First-principles data

Within DFT-r2SCAN, carbon substituting for silicon with added hydrogen close to the interface between Si4O5N2 and Si(001) (3.5 Å from interface 1 on the Si side) (remark: one site in one model; this method missed its lab check) is found to have a length of the C-H bond, charge 0 of 1.119 Å, a harmonic-approximation C-H stretch wavenumber ν̃ at q = 0 of 2584 cm-1, a C-H stretching-mode wavenumber including anharmonicity, charge state 0 of 2216 cm-1, a harmonic C-D stretch wavenumber at charge state 0 of 1898 cm-1 and an anharmonic C-D stretch wavenumber at charge state 0 of 1711 cm-1. Within HSE06 ΔSCF on r2SCAN+rVV10 geometries, an N atom (bonded to 2 C and Si) of intact adsorbed SiH2(NEt2)2 on amorphous InGaZnO4 with 6.9 OH per nm² (coverage 0.43 per nm²) (remark: not checked against measurements; one small patch, and a learned potential made the glass; the surface is metastable, as it has a lower form; at best metastable, as a reacted form is lower; a bond of the surface opens) is found to have a ΔBE(N 1s) relative to N bonded to 2 C and Si in vapor-phase SiH2(NEt2)2 of -1.03 eV. The etch step *GeF + *O + HF(g) + HF(g) → *GeF-F + *O-H + HF(g) (HF splitting its H-F bond over GeF and O, with a second HF as the proton's relay) on fluorinated rutile-phase GeO2(110) carrying 5.6 on-top F and 5.6 bridging F per nm² (simulation cell of 1.07 nm²) was studied in rev-vdW-DF2//r2SCAN+rVV10 (remark: not checked against measurements; sensitive to the slab's thickness), where its ΔE_ads of the co-adsorbed reactant pair (negative if favorable) equals -0.64 eV. Within harmonic transition-state theory on optB88-vdW//rev-vdW-DF2, the reaction Ru(Cp)* + H* → Ru* + CpH* on Al-terminated RuAl(100) (remark: the same calculation in rev-vdW-DF2 missed its lab check on barriers; the saddle is only one stage's, and another may be higher; DFT didn't follow the whole path; the saddle is mainly another motion than the bond's breaking) is found to have a log10 of the forward rate coefficient in s⁻¹ per surface site at 200 °C, for unit coverages of the reactants of -14.1, a log10 of the forward rate coefficient in s⁻¹ per surface site at 300 °C, for unit coverages of the reactants of -9.7, a log10 of the forward rate coefficient in s⁻¹ per surface site at 400 °C, for unit coverages of the reactants of -6.6 and a log10(k_rev/s⁻¹) at 300 °C, per site at unit coverages of 3.8. interstitial F at the coincidence interface of C54 TiSi2(001) with N-terminated wurtzite AlN(000-1) (0.79 nm² per solute atom, 4:9 coincidence of surface unit cells, 0.1° in-plane rotation, strain in AlN of 2.5% and 1.9%, a-axis shortest and c-axis longest) was studied in RPBE (remark: not checked against measurements; an idealized interface, with no sites tried inside the AlN), where its segregation energy at the most stable site, relative to an interstitial site in bulk TiSi2 (negative = favourable) equals -3.38 eV. Within r2SCAN+rVV10//rev-vdW-DF2, the CH3OH* → CH2OH* + H* step on the (0001) facet of Ru precovered with 1.3 DMBD per nm² (1.59 nm² cell, dmbd: 2,3-dimethylbutadiene) (remark: not checked against measurements) is found to have a reaction energy for separately adsorbed reactants and products of -0.26 eV. Within B2GP-PLYP-D3(BJ)//ωB97X-D3(BJ), the gas-phase dissociative ionization e⁻ + ZrCl3(NiPr2) → ZrCl2(NiPr2) + Cl⁺ + 2 e⁻ (remark: not checked against measurements) is found to have a thermochemical threshold at 0 K of 18.07 eV. gaseous GaMe(NiPr2) (name: (diisopropylamido)(methyl)gallium) was studied in G0W0@ωB97X-D3(BJ)//ωB97X-D3(BJ) (remark: not checked against measurements), where its negative of the energy of occupied level 25 relative to vacuum, counted from the highest, degenerate levels grouped equals 27.3 eV. Within r2SCAN+rVV10, a freestanding Hf0.5Zr0.5O2 membrane with (101) faces and 6 cation layers, derived from the tetragonal P42/nmc polymorph (indexed on a 3.6 × 3.6 × 5.2 Å cell, Hf and Zr in alternate planes, with 2 H2O taken up on each face, doped with 1 La for Hf and 1 interstitial H per 45 Å² cell, dopants in the middle layers) (remark: not checked against measurements) is found to have an E_sol vs. La2O3 (hexagonal, consumed), H2O (consumed) and HfO2 (monoclinic, released) of 0.057 eV per La. One Ar atom in ZrSiO4 glass (at one cell's bottleneck, in a ring of 3 Zr, 3 Si and 6 O atoms, centred 0.77 Å from the nearest atom of the undisturbed glass, closest contact Ar to O 2.54 Å) was studied in r2SCAN+rVV10 (remark: a learned potential made the glass; bonds of the glass change), where its length of the diffusive jump over the energy barrier equals 6.0 Å, its maximum net displacement of a glass atom in the jump over the barrier equals 0.7 Å, its E_TS − E(shallower site) for that single hop at coarser settings equals 2.88 eV and its hopping barrier for that one jump from its deeper minimum, using coarser settings equals 3.02 eV. polar orthorhombic (Pca21) Hf0.5Zr0.5O2 with Gd on 6.25% of the cation sites and compensating vacancies on 1.56% of the O sites ((001) film at +2% biaxial strain, one quasi-random Hf15Zr15Gd2O63 cell, uniform polarization reversal through the tetragonal structure) was studied in r2SCAN+rVV10 (remark: the tetragonal structure is no minimum here, so the path may pass by others), where its average anion displacement during polarization switching, measured against the cations equals 0.491 Å and its effective charge per anion over the polarization reversal path equals -1.87 e. Interstitial N (2.0 Å into the amorphous SiO2 from the electrode's outer plane; nearest its centre are N at 0.0 Å, Si at 1.7 Å and Ta at 1.8 Å) in a stack of amorphous SiO2 layer between (001)-oriented TaN electrodes with an additional 4.0 oxygen atoms per square nanometre was studied in PBEsol on r2SCAN geometries (remark: atoms' shifts narrowly missed their lab check; one small model of the interface; atoms move off their sites), where its initial-state Si 2p binding energy shift due to the defect, for a single atom 1.7 Å from the defect centre equals -0.50 eV, its initial-state Ta 4f binding energy shift due to the defect, for a single atom 1.8 Å from the defect centre equals -0.13 eV, its mean initial-state O 1s core-electron binding energy shift (ΔCEBE) induced by the defect on 2 atoms lying 2.7 Å from its centre, the lower in value of 2 classes at that radius equals -0.49 eV, its initial-state ΔBE(O 1s) due to the defect (single atom, higher ΔBE of 2 site types 2.7 Å from defect center) equals -0.07 eV, its initial-state O 1s binding energy shift due to the defect, for a single atom 2.9 Å from the defect centre equals -0.09 eV and its defect-induced initial-state N 1s binding-energy shift for one atom 3.0 Å from the defect center (lower-valued of 2 site types at that distance) equals -0.46 eV. A Zn atom (bonded to 4 O; 2.60 Å from the defect) at interstitial H (charge -1; as a hydroxyl; nearest metals Zn at 2.2 Å, Zn at 2.4 Å, Zn at 2.5 Å, Zn at 2.6 Å and Zn at 2.7 Å) in gallium zinc oxide (amorphous, 1 Ga per 2 Zn) was studied in HSE06 on r2SCAN geometries (remark: such values missed their lab check; a learned potential made the glass; metals trap two of the electrons, and in HSE06 such forms are almost never as stable as charge +1; includes a lasting rearrangement of the glass), where its ⁶⁷Zn C_Q equals 36.3 MHz. Pt on Ga's site in CuAu-I ordered InGaAs2 (P-4m2) (an ordered alloy, in its lowest form at each charge) was studied in DFT-HSE06 (remark: not checked against measurements), where its relaxation volume of the defect with charge 0 equals -3.3 Å3, its strain derivative of the formation energy in charge state 0 under tensile biaxial strain in the (001) plane equals -82 meV/%, its min. dE_f/dε over orientations (uniaxial stress ∥ [100], tetragonal cell, tensile ε > 0, q = 0) equals -73 meV/% and its strain coefficient of the formation energy (tension positive) for uniaxial loading along [100] of the tetragonal cell with free lateral relaxation, most positive over orientations, charge 0 equals -7 meV/%. A complex of a substitutional phosphorus impurity at the nitrogen site and a substitutional sulfur impurity at the nitrogen site in GaN (gallium(III) nitride) (charge state +1, C1 symmetry) was studied in PBEsol at r2SCAN's lattice, where its mean separation of the defect's phosphorus atom from 4 neighbouring gallium atoms equals 2.198 Å. the gas-phase ion-pair formation e⁻ + Co(CO)(NO)(NMe3) → Co(NO)(NMe3)⁻ (as loosely held pieces) + CO⁺ + e⁻ was studied in PBE0-D3(BJ)//ωB97X-D3(BJ) (remark: not checked against measurements), where its thermochemical threshold at 0 K equals 15.64 eV. Within DD-PBE0 on HSE06 geometries, a complex of a substitutional boron impurity at the aluminum site and a native nitrogen interstitial in AlN (aluminum nitride) (charge 0, spin 1/2, about Cs symmetry, nucleus: Al with 5 N at 1.92 to 2.07 Å, 2.07 Å from the atom with the most spin) (remark: the isotropic part lacks core polarization) is found to have an isotropic hyperfine parameter a for ²⁷Al of -10.1 MHz and a ²⁷Al anisotropic hyperfine constant b (A∥ = a + 2b) of 0.54 MHz. A complex of an interstitial oxygen atom and a missing scandium atom in ScSi (scandium monosilicide) (Cmcm) (in a hole beside the vacant site) was studied in PBEsol + defect scattering theory (remark: not checked against measurements; another form may be the real one), where its direction-averaged residual resistivity per atomic percent in the dilute limit equals 65.4 μΩ cm per at.%. An F atom (in F5W; bonded to W; F-W 1.87 Å) of the adsorbed product of the step WF6 → WF5* + F* on pristine Pd(111) (coverage 0.95 × 10¹⁴ cm⁻²) was studied in r2SCAN ΔSCF on r2SCAN+rVV10 geometries (remark: not checked against measurements; the product may have lower forms), where its F 1s BE shift, initial-state part (adsorbate-free surface WF added, reference: F bonded to W in gas-phase WF6) equals -2.21 eV. Within RPBE, titanium grain boundary diffusion in fcc iridium at the Σ9 (221)[1-10] symmetric tilt GB (remark: the same calculation in r2SCAN missed its lab check) is found to have a substitutional titanium energy relative to the most stable titanium state there of 0.00 eV, an energy of the Ti_Ir–v_Ir pair above the most favourable Ti configuration there of 1.19 eV and a relative stability of the Ti interstitial/interstitialcy (energy above the lowest-energy Ti state there) of 2.60 eV. Within r2SCAN+rVV10, a gain peak (mostly the rock of CH3 bonded to N) in the infrared difference spectrum (after less before, reacting groups only, field normal to the surface, 20 cm-1 line width) of the step Hf(NEtMe)4 → Hf(NEtMe)3* + NEtMe* on Si(100)-p(2×2) (clean, buckled dimers) (in-plane cell area of 1.2 nm²) (remark: not checked against measurements; the product may have lower forms) is found to have an IR intensity gained per cell (single-line equivalent at equal height) of 9.8 km/mol. Within HSE06 (relaxed in HSE06), Cl_i defect in amorphous In-Ga-Zn oxide, cation ratio In:Ga:Zn = 1:4:1 (E_F at the CBM, referenced to ½Cl2) (remark: a learned potential made the glass; not checked against measurements) is found to have a σ(E_f) over sites, q = -1 of 0.55 eV. a lone Ti adatom at a step of V(110) whose edge runs along a close-packed row was studied in transition-state theory on PBEsol (remark: the same calculation in r2SCAN+rVV10 missed its lab check on barriers), where its per-path rate constant for hopping along the foot of the step at 25 °C equals 1.3e+09 s⁻¹, its per-path rate constant for hopping along the foot of the step at 100 °C equals 6.1e+09 s⁻¹, its per-path rate constant for hopping along the foot of the step at 250 °C equals 3.4e+10 s⁻¹ and its per-path rate constant for hopping along the foot of the step at 400 °C equals 9e+10 s⁻¹. Within ωB97M-V/SMD//B3LYP-D4, NH4⁺-assisted cleavage by F⁻ of the Si–O bond in a Si(OSiH3)(OH)2-OH cluster representing SiO2 in water (with 3 extra water molecules treated explicitly, 1 mol L⁻¹ preassembled etchant, via an associative pathway) (remark: this method missed its lab check) is found to have a ΔG_PC relative to isolated reactants (T = 25 °C) of 18.8 kJ/mol. The reaction O(surface) + Br2(g) → 2 Br(surface) + 1/2 O2(g) on TiO2-terminated tetragonal SrTiO3 (001), bare before modification, with 0.8 O/nm² substituted by 2 Br each (surface area of 1.21 nm² per cell) was studied in rev-vdW-DF2//r2SCAN+rVV10 (remark: not checked against measurements), where its average reaction energy from zero to this coverage equals -0.44 eV. Within PBEsol ΔSCF on r2SCAN+rVV10 geometries, a C atom (in C6H18HfN3; bonded to 3 H and N; one of 6 alike) of the adsorbed product of the step O-H* + Hf(NMe2)4 → O-Hf(NMe2)3* + HNMe2 on β-Si3N4(0001) surface with 6.0 OH and 6.0 NH groups per nm² (coverage 0.67 × 10¹⁴ cm⁻²) (remark: not checked against measurements; the surface is metastable, as it has a lower form; the product may have lower forms) is found to have a core-level shift of C 1s, referenced to C bonded to 3 H and N in isolated Hf(NMe2)4, mean of 8 such atoms of 0.12 eV. the gas-phase dissociative ionization e⁻ + Ni(MeCp)(OH) → Ni(OH) + MeCp⁺ + 2 e⁻ was studied in CCSD(T)//ωB97X-D3(BJ) (remark: not checked against measurements; spin-contaminated; a ground state's spin is unsure), where its thermochemical threshold at 0 K equals 11.98 eV. Within r2SCAN+rVV10, the reaction Hf(HCOO)3* + F* + HCOOH(g) → Hf(HCOO)4* + HF(g) at a top Hf atom (originally bonded to 6 F; already out on the surface, 6.3 Å from its lattice site) on fluorinated monoclinic HfO2(-111) surface at a F coverage of 18.3 nm⁻² (with surface reconstruction, 1.31 nm² surface cell) (remark: not checked against measurements; includes a rearrangement of the surface; the last uptake includes an O atom's return to its site; the surface has many rebuilt forms, and lower ones may exist; the surface is metastable, as it has a lower form) is found to have a ligand-uptake reaction energy of -0.21 eV. Within DFT-HSE06, V_O near the a-SiO2/β-Ga2O3(-201) interface (β-Ga2O3 side of interface 2, 3.0 Å deep, site bound to 4 Ga atoms) (remark: one site in one model) is found to have a M_tot (spin) for charge state +2 of 0.00 μ_B and a shortest Ga-Ga distance across the vacancy in charge state +2 of 3.26 Å. A substitutional carbon impurity at the oxygen site in rutile stannic oxide (spin state with total moment 1 μB for defect charge +5 and 0 μB for defect charge +4, metastable form of the defect at charge +5) was studied in DFT-HSE06 (remark: it has rearranged away from the named sites; one charge is never the lowest (negative U); the same atoms are lower as another defect; a lower electronic state was found; an unsure charge correction; such barriers missed their lab check, and real ones can be far lower), where its non-radiative electron-capture barrier by Marcus theory, starting from charge state +5 equals 0.07 eV, its classical hole capture barrier at charge +4 from the configuration coordinate diagram equals 0.18 eV and its Marcus-theory energy barrier to hole capture, initial charge +4 equals 0.11 eV. an excess Mo atom in non-crystalline GeSe (total charge +2, E_F halfway between the band edges, sample mean over cells with the metal at each cell's lowest-energy site) was studied in DFT-r2SCAN (remark: not checked against measurements; a learned potential made the glass), where its solution energy with respect to elemental bulk Mo equals 0.71 eV and its solution energy relative to a free Mo atom equals -4.91 eV. A free-standing 1.57 nm diameter [110] nanowire of TaP (I41md) (58 atoms per repeat, as Ta29P29) was studied in RPBE on rescaled r2SCAN geometries (remark: this method missed its lab check on elements' work functions; partly reconstructed from the ideal cut), where its electron work function equals 4.07 eV.